* hydroxylated monoclinic HfO2(-111), with 2.3 terminal OH and 2.3 bridging OH per nm², surface O atom (bonded to 3 Hf, and to Sn of the adsorbate; 1.3 Å below the adsorbate-free surface's top heavy atom) beside the adsorbed product of the step O-H* + Sn(NMe2)4 → O-Sn(NMe2)3* + HNMe2, coverage 0.76 per nm²: HSE06 ΔSCF on r²SCAN+rVV10 geometries (remark: its lab check passed, but had no case like this; the product may have lower forms) O 1s BE (vs. E_vac of the adsorbate-free surface, one-point calibration to experiment) 534.98 eV, O 1s core-level shift with respect to the substrate line -0.21 eV